DFT results

Sr₂C in Fm3̄m by r2SCAN → computed band gap 0.07 eV
CaMgGe₂ in Pnma by r2SCAN → volume 22.1 Å³ per atom